Calculated properties

We ran PBEsol on Mg3SnSi2O8 (C2/m, monoclinic) (+1% (100) biaxial strain) and found that its mh* (harmonic average over directions) is 2.355 mₑ, its total energy per atom referenced to zero strain is 1.345 meV atom⁻¹ and its average in-plane normal stress (+ tensile, − compressive) is 1.889 GPa.

We ran r2SCAN+D3(BJ) on C4H9N5 (C2/c, monoclinic) (-1.5% (001) biaxial strain) (remark: doubtful) and found that its mh* (harmonic average over directions) is 3.701 mₑ.

When Cs3Rb2CuBiSb (R3m) is calculated with BEEF-vdW (remark: doubtful), the mh* (harmonic average over directions) is 1.196 mₑ.

We ran TASK on BI3 (P63/m) (remark: doubtful) and found that its mh* (harmonic average over directions) is 2.647 mₑ.

When C13H10N4Te5 (C2) is calculated with r2SCAN+D3(BJ), the mh* (harmonic average over directions) is 1.222 mₑ.

We ran TM on Ba2Sr2Se3Te (I4/mmm, tetragonal) and found that its mh* (harmonic average over directions) is 0.452 mₑ.

We ran LDA on SeO2 (selenium(IV) oxide) (Pmc21, orthorhombic) (-2% (010) biaxial strain) and found that its mh* (harmonic average over directions) is 2.273 mₑ, its total energy per atom referenced to zero strain is 2.932 meV atom⁻¹ and its average in-plane normal stress (+ tensile, − compressive) is -1.678 GPa.

When RbLi2BrCl2 (Immm, orthorhombic) (ε_[010] = -1.6%, uniaxial) is calculated with PBEsol (remark: doubtful), the mh* (harmonic average over directions) is 1.095 mₑ.

When MgHg2Zn3Te6 (Pmm2, orthorhombic) (at 3 GPa) is calculated with PBEsol+D3, the mh* (harmonic average over directions) is 0.195 mₑ.

We ran r2SCAN+D3(BJ) on C16H4Cl4N4 (P-1, triclinic) (remark: doubtful) and found that its mh* (harmonic average over directions) is 1.419 mₑ.

We ran LDA on CuAu-type copper gallium disulfide and found that its mh* (harmonic average over directions) is 0.303 mₑ. Experiment gives CuGaS2 (phase not stated) a hole mass of 0.69 m_e (average).

We ran TM on wolframite-type scandium tantalate (uniaxial ε_[010] = +2.4%, ε⊥ = 0) (remark: doubtful) and found that its mh* (harmonic average over directions) is 3.313 mₑ.

When AgAl3P2Se2 (P-4m2, tetragonal) is calculated with r2SCAN (remark: doubtful), the mh* (harmonic average over directions) is 0.587 mₑ.

When HgTl2PbBr4 (C2/m) (-1% biaxial strain in the (100) plane) is calculated with PBEsol, the mh* (harmonic average over directions) is 0.426 mₑ, the total energy per atom referenced to zero strain is 0.535 meV atom⁻¹ and the average in-plane normal stress (+ tensile, − compressive) is -0.253 GPa.

We ran PBEsol on Al4ZrTi2O12 (R-3, rhombohedral) (remark: doubtful) and found that its mh* (harmonic average over directions) is 1.605 mₑ.

We ran rSCAN on Cs2NaYbCl6 (Fm-3m) (remark: doubtful) and found that its mh* (harmonic average over directions) is 1.885 mₑ.